First-principles data

Crystal, Symmetry, System, Theory, Remark, Result, expt.
MoHfN₂, #187, -, DFT (PBE), -, lattice parameter along the a axis 2.958 Å; cell parameter along the c axis 5.829 Å; density 11.37 g/cm3; nearest-neighbor distance averaged over all atoms 2.209 Å, -
Heusler Fe₂MnSi, -, +2% axial strain in the [111] direction, DFT-LDA, -, calculated band-gap energy 0.00 eV, -
HgCdSe₂, #115, -, Stillinger-Weber (force field), -, average volume per atom 27.9 Å³/atom, -
hexagonal SnPt, -, -2% axial strain in the [112̄0] direction, DFT (PBE), -, cell parameter along the c axis 5.516 Å; density 12.51 g/cm3; nearest-neighbor distance averaged over all atoms 2.767 Å; shortest center-to-vertex distance in the Sn coordination polyhedron 2.777 Å; longest center-to-vertex distance in the Sn coordination polyhedron 2.781 Å; mean strain normal to the load axis 0.874 %, "unstrained SnPt (niggliite, P63/mmc): a = 4.1, c = 5.432 Å; unstrained SnPt (niggliite, nickeline group, P63/mmc): density 13.18 g/cm³"
Co₇Cu, #123, -, SevenNet-l3i5 (machine-learned potential), -, incompressibility 156 GPa, -
MoW₂VS₈, #156, under 0.5 GPa, PBE+D3(BJ), -, D(E) averaged from about 0.4 eV below to about 0.4 eV above EF 0.159 states/eV per atom; spin polarization P close to the Fermi level -22.12 %; maximum site-projected spin moment 0.708 μB, -
Ti₅C₂N₃, #139, "+1% (110) biaxial strain, out-of-plane dimension fixed", DFT (PBEsol), -, D(E) averaged from about 0.2 eV below to about 0.2 eV above EF 0.342 states/eV per atom; strain energy per atom 4.125 meV/atom; mean in-plane stress (negative in compression) 6.945 GPa, -
SnGeSiSe₆, #3, -, PBEsol+D3(BJ), doubtful: the gap is so narrow that the bands may be inverted, electron effective mass 0.08 m₀, -